DFT results

Crystal; Case; Theory; d(C–Si) at the TS (bond formed) [Å]; R(H-H) in the transition-state geometry, new bond [Å]; d(C–H) at the TS (bond cleaved) [Å]; d(Si–H) at the TS (bond cleaved) [Å]; Lower bound on the TS imaginary frequency [1/cm]
H-covered 3C-SiC(001)(2×1); "reaction CH4(g) + H* → CH3* + H2(g) (exchange with a surface group; the two bonds swap partners) at a surface Si atom, 1.52 nm² cell"; r2SCAN+rVV10; 2.19; 1.06; 1.39; 1.72; 1338